Calculations on calcium telluride (CaTe) in P6$_{3}$/mmc, No. 194 ([1$\bar{1}$00] axis strained uniaxially by +0.5%) with r²SCAN yield a lowest optical phonon frequency at Γ (imaginary shown as negative) of 84.42 cm^-1, a lattice thermal conductivity at 300 K, averaged over x, y and z of 4.887 W/m-K, a κ$_{L}$ perpendicular to c at 300 K of 4.582 W/m-K, a c-axis lattice thermal conductivity at 300 K of 5.498 W/m-K and a directionally averaged lattice thermal conductivity at 300 K without isotope scattering of 5.038 W/m-K.

Calculations on ordered AlP$_{0.5}$As$_{0.5}$ in P3m1, No. 156 (under 0.5 GPa pressure) with WC yield a calculated E$_{g}$^dir of 1.911 eV.

Calculations on HfSn3O8 in P-4m2 (-1.5% uniaxial strain along [001]) with optB88-vdW yield a calculated E$_{g}$^dir of 2.027 eV.

With GGA-PBEsol, we obtain for Pb$_{2}$ZrHfO$_{6}$ in R3m, No. 160 (remark: without LO-TO splitting) a highest Γ-point phonon frequency of 797 cm^-1.

Calculations on CaGeF$_{4}$ in Amm2, No. 38 with HSE yield a calculated E$_{gap}$ of 5.18 eV.

With WC, we obtain for NiPd$_{2}$Zn in Fm$\bar{3}$m, No. 225 a DOS near E$_{F}$ (about ±0.2 eV) of 1.055 states/eV per atom, a Fermi-surface average of v$_{F}$ of 1.840 10⁵ m/s, a spin polarisation near the Fermi level of -55.93 % and a largest on-site spin moment of 0.425 μ_B.

With r2SCAN+D3(BJ)-ATM, we obtain for In2O3 in Pbcn (+4.5% biaxial strain in the (001) plane) an E(ε) − E(0) of 43.94 meV/atom and a mean in-plane normal stress in the tension-positive convention of 12.06 GPa.

Calculations on YSc$_{2}$InN$_{4}$ in Pmmm, No. 47 with HSE yield a volume per atom of 12.5 Å³/atom.

Calculations on ordered Si$_{0.5}$Ge$_{0.125}$Sn$_{0.375}$ in Cm, No. 8 ([100] axis strained uniaxially by -2%) with HSE yield a calculated E$_{g}$^dir of 0.329 eV.

Calculations on HgIn$_{2}$Se$_{2}$Te$_{2}$ in C2, No. 5 with r²SCAN (remark: without LO-TO splitting) yield a highest Γ-point phonon frequency of 199 cm^-1.

Calculations on Nb$_{5}$Si in Cmmm, No. 65 with r²SCAN (remark: without LO-TO splitting) yield a highest Γ-point phonon frequency of 295 cm^-1.

With WC, we obtain for Y$_{3}$ZrN$_{4}$ in Cmmm, No. 65 a volume per atom of 13.6 Å³/atom.

With r²SCAN, we obtain for HfAuCuZn in F$\bar{4}$3m, No. 216 a lattice parameter a of 6.350 Å, a crystal density of 13.08 g/cm^3 and a mean nearest-neighbor separation of 2.750 Å.

With r2SCAN+rVV10+SOC, we obtain for LaSeCl in Pmmn a harmonic average of the effective mass of holes over crystal directions of 0.686 mₑ.

Calculations on barium telluride (BaTe) in Pm$\bar{3}$m, No. 221 with HSE yield a calculated E$_{gap}$ of 1.52 eV.

Calculations on K$_{2}$InLiTeSe in I2$_{1}$2$_{1}$2$_{1}$, No. 24 with r²SCAN (remark: without LO-TO splitting) yield a highest Γ-point phonon frequency of 318 cm^-1.

Calculations on SnGe3 in Cm with r²SCAN yield a crystal density of 5.434 g/cm^3, a mean nearest-neighbor separation of 2.508 Å, a lattice parameter a of 13.82 Å, a lattice parameter b of 4.171 Å, a lattice parameter c of 7.246 Å and a lattice angle β of the conventional cell of 99.92 deg.

With TPSSh, we obtain for Na$_{2}$InGaS$_{4}$ in I$\bar{4}$2m, No. 121 a calculated E$_{gap}$ of 2.42 eV.

Calculations on D022 vanadium trialuminide (-0.5% biaxial strain parallel to (110)) with r2SCAN-L yield a calculated E$_{gap}$ of 0.00 eV.

Calculations on Pd$_{2}$Ag$_{2}$Al in I4/mmm, No. 139 (+3% shear, axes [100] and [001]) with r²SCAN yield a DOS near E$_{F}$ (about ±0.2 eV) of 0.251 states/eV per atom, an E(ε) − E(0) of 2.595 meV/atom and a τ$_{shear}$ of 1.832 GPa.

With PET-MAD-S 1.6 (machine-learned potential), we obtain for Ti$_{3}$Nb$_{3}$Au$_{2}$ in R32, No. 155 a heat of formation of -0.28 eV atom⁻¹.

With HSE, we obtain for Ta$_{2}$HfC$_{2}$Si in I4mm, No. 107 a heat of formation of -0.39 eV atom⁻¹.

With GGA-PBEsol, we obtain for barium orthogermanate (Ba$_{2}$GeO$_{4}$) in Ama2, No. 40 a bulk modulus of 70 GPa.

With GGA-PBEsol, we obtain for MnFePtAl in F$\bar{4}$3m, No. 216 (remark: without LO-TO splitting) a highest Γ-point phonon frequency of 321 cm^-1.

Calculations on LaNiSi in I4$_{1}$md, No. 109 with rev-vdW-DF2 yield a volume per atom of 20.2 Å³/atom.

With GGA-PBEsol, we obtain for ordered Sr$_{0.5}$Ca$_{0.5}$F$_{2}$ in P4/mmm, No. 123 a calculated E$_{g}$^dir of 6.929 eV.

With HSE, we obtain for Ba2Ir in P63mc a DOS near E$_{F}$ (about ±0.2 eV) of 0.580 states/eV per atom.

With GGA-PBEsol, we obtain for Na2HfSeO6 in R-3 a Debye temperature from elastic constants of 569.1 K.

With r²SCAN, we obtain for Ti$_{2}$ZrZn$_{3}$ in P4/mmm, No. 123 (cell parameters taken from Ti$_{2}$NbZn$_{3}$) a DOS near E$_{F}$ (about ±0.2 eV) of 0.859 states/eV per atom, an intraband plasma frequency ω$_{p}$ (isotropic average) of 4.983 eV, an ab-plane unscreened plasma frequency of 5.487 eV, an unscreened plasma frequency along c of 3.778 eV, a ⟨ρλ⟩ (orientational average) of 8.841 10⁻¹⁶ Ω m² and a resistivity–mean free path product in the basal plane of 7.028 10⁻¹⁶ Ω m².

Calculations on Ca$_{2}$MgSe$_{3}$ in Immm, No. 71 with rev-vdW-DF2 yield a heat of formation of -1.81 eV atom⁻¹.

Calculations on PdRh$_{2}$Pt in I$\bar{4}$m2, No. 119 with LDA (remark: doubtful: it includes the strain energy of another functional's geometry) yield a heat of formation of 0.04 eV atom⁻¹.

With GGA-PBEsol, we obtain for TiWP$_{2}$ in P$\bar{3}$m1, No. 164 an elastic stiffness coefficient c$_{13}$ of 162.4 GPa, an elastic stiffness coefficient c$_{33}$ of 393.4 GPa, an elastic stiffness coefficient c$_{44}$ of 227.3 GPa, a ⟨ρλ⟩ (orientational average) of 18.91 10⁻¹⁶ Ω m², a resistivity–mean free path product in the basal plane of 17.44 10⁻¹⁶ Ω m² and an out-of-plane (c-axis) ρλ product of 22.72 10⁻¹⁶ Ω m².